{"compound": "Fe1 Ni3 Pd2", "space_group": "P4mm", "method": "EAM (force field)", "bulk modulus K [GPa]": 152}
{"compound": "Cd2 Hg2 S1 Se1 Te2", "space_group": "Pmm2", "system": "under biaxial strain of -2.25% in the (010) plane", "method": "Stillinger-Weber (force field)", "strain-induced change in total energy [meV per atom]": 7.182, "direction-averaged in-plane stress σip (positive for tension) [GPa]": -1.721}
{"compound": "HfO2", "space_group": "Pca21", "system": "+2.4% biaxial strain in the (001) plane, other dimensions held", "method": "SevenNet-l3i5 (machine-learned potential)", "strain-induced change in total energy [meV per atom]": 17.04, "direction-averaged in-plane stress σip (positive for tension) [GPa]": 8.216}
{"compound": "vanadium dioxide", "space_group": "P42/mnm", "system": "cell parameters taken from SnO2", "method": "r2SCAN meta-GGA", "calculated band gap [eV]": 0.00, "experimental value": "unstrained VO2 (P21/c): band gap 0.7 eV (300 K)"}
{"compound": "As2 Ga1 In2 P1", "space_group": "Cm", "system": "under biaxial strain of -1% in the (001) plane", "method": "SevenNet-l3i5 (machine-learned potential)", "lowest zone-center optical phonon frequency (negative if imaginary) [cm⁻¹]": 68.35}
{"compound": "GeSi2O6", "space_group": "C2", "system": "+1% biaxial strain in the (001) plane", "method": "r2SCAN meta-GGA", "maximum distance from Si to its first-shell neighbors [Å]": 1.624, "εzz (z normal to the (001) plane) [%]": -0.367}
{"compound": "Ge2BiGaTe5", "space_group": "P3m1", "system": "+1% uniaxial strain along [1-100]", "method": "r2SCAN+rVV10", "remark": "doubtful: the cells may differ in a second way, such as a distortion that only some of them made, so their differences needn't come from the stated change", "electronic DOS in a window of about ±0.2 eV centered on the Fermi energy [states/eV per atom]": 0.319, "strain-induced change in total energy [meV per atom]": -1.871}
{"compound": "Pb7Bi4Se13", "space_group": "C2/m", "system": "-1% uniaxial strain along [100]", "method": "r2SCAN+rVV10", "hole effective mass mh* harmonically averaged over directions [m_0]": 0.592}
{"compound": "tetragonal tungsten disilicide", "system": "under biaxial strain of -3.6% in the (001) plane", "method": "DFT (PBEsol)", "εzz (z normal to the (001) plane) [%]": 1.552}
{"compound": "S1 Te1 Ti1", "system": "nanosheet, in-plane εxx = εyy = -1%", "method": "DFT (PBE)", "lowest zone-center optical phonon frequency (negative if imaginary) [cm⁻¹]": 115.3}
{"compound": "Hf3 N4 Nb1", "space_group": "Pm-3m", "method": "PET-OMat-S (machine-learned potential)", "formation energy [eV atom⁻¹]": -1.59}
{"compound": "Co4 Hf1 Nb1 Si4", "space_group": "Cmmm", "method": "r2SCAN meta-GGA", "calculated band gap [eV]": 0.00}
{"compound": "Al4 As1 P2 Sb1", "space_group": "Cm", "method": "DFT (PBEsol)", "volume [Å³ per atom]": 23.0}
{"compound": "S2 Ta1 V1", "space_group": "R-3m", "method": "SevenNet-l3i5 (machine-learned potential)", "remark": "doubtful: it relaxed to a cell whose proportions differ from the given one's by over 8%", "lowest zone-center optical phonon frequency (negative if imaginary) [cm⁻¹]": -105.7}
{"compound": "Fe2 Ni5", "space_group": "R-3m", "system": "under biaxial strain of +0.75% in the (11-20) plane", "method": "r2SCAN meta-GGA", "magnetic moment per atom [Bohr magnetons per atom]": 1.30}
{"compound": "ordered Sc0.75Al0.25N", "space_group": "C2/m", "method": "r2SCAN meta-GGA", "formation energy [eV atom⁻¹]": -1.91}